Calculated properties

At the B3LYP-D4/C-PCM with no outer waters level, aqueous [In(C3H4N2)(OH)(H2O)4]²⁺ (octahedral, singlet, ligand bound by 1 ring N, protonated at ring N; ligand, in any protonation state: imidazole) shows a bond length from In to the ligand's ring N of 2.169 Å, a bond length from In to hydroxide of 2.048 Å, a shortest bond length from In to water of 2.276 Å and a longest bond length from In to water of 2.286 Å.